Simulation summary

Se at the Mg position in MgO (1 out of 27) was studied in PBEsol+SOC, where its net spin magnetic moment per cell equals 1.995 Bohr magnetons, its maximum local spin moment equals 0.809 Bohr magnetons and its largest absolute orbital contribution to an atom's magnetic moment equals 0.003 Bohr magnetons. Ag at the Y position in scheelite-type YVO4 in #88 (1 out of 4) was studied in EV93, where its net spin magnetic moment per cell equals 1.99 Bohr magnetons and its maximum local spin moment equals 0.597 Bohr magnetons. A neutral vacancy on the O sublattice (next to 2 Zr) in Ba3Zr2TiO9 in #164 (supercell size: 30 atoms) was studied in r2SCAN (remark: doubtful: the moment doesn't fit the electron count, so bands are partly filled on this k-mesh), where its net spin magnetic moment per cell equals 1.576 Bohr magnetons and its maximum local spin moment equals 0.210 Bohr magnetons. Within LDA, a neutral vacancy on the O sublattice (site 2 of 3) in K2TaNbO6 in #44 (supercell size: 30 atoms) (remark: doubtful) is found to have a net spin magnetic moment per cell of 0.428 Bohr magnetons and a maximum local spin moment of 0.137 Bohr magnetons. Neutral Ga on the As site in In3GaP3As in #38 (supercell size: 32 atoms) was studied in r2SCAN+D3(BJ) (remark: doubtful: the moment doesn't fit the electron count, so bands are partly filled on this k-mesh), where its net spin magnetic moment per cell equals 0.778 Bohr magnetons and its maximum local spin moment equals 0.106 Bohr magnetons. A neutral vacancy on the Cu sublattice in KCuHfS3 in #63 (supercell size: 36 atoms) was studied in AM05 (remark: doubtful), where its net spin magnetic moment per cell equals 0.000 Bohr magnetons and its maximum local spin moment equals 0.000 Bohr magnetons. A neutral vacancy on the I sublattice (site 2 of 2) in Sr4GeSeI2 in #10 (supercell size: 32 atoms) was studied in TM, where its net spin magnetic moment per cell equals 0.994 Bohr magnetons and its maximum local spin moment equals 0.028 Bohr magnetons. Within PBEsol, Cl at the O position (next to 1 H and 1 Se) in KHSeO3 in #2 (1 out of 12) is found to have a net spin magnetic moment per cell of 1 Bohr magnetons and a maximum local spin moment of 0.226 Bohr magnetons. Within PBEsol, a neutral vacancy on the Tl sublattice in TlZnCl3 in #12 (supercell size: 30 atoms) is found to have a net spin magnetic moment per cell of 1 Bohr magnetons and a maximum local spin moment of 0.259 Bohr magnetons. A neutral Li-on-Y antisite in LiYF4 in I41/a (24-atom cell) was studied in LDA, where its net spin magnetic moment per cell equals 2.001 Bohr magnetons and its maximum local spin moment equals 0.452 Bohr magnetons. Within r2SCAN+D3(BJ)-ATM, a neutral vacancy on the Zn sublattice (next to 3 S and 1 Se) in Hg2Zn2S3Se in #6 (supercell size: 32 atoms) (remark: doubtful) is found to have a net spin magnetic moment per cell of 0.146 Bohr magnetons and a maximum local spin moment of 0.055 Bohr magnetons. Within v2-sregTM, Cd at the Cu position in Sr2CuO2At in #166 (1 out of 4) is found to have a net spin magnetic moment per cell of 1.009 Bohr magnetons and a maximum local spin moment of 0.151 Bohr magnetons.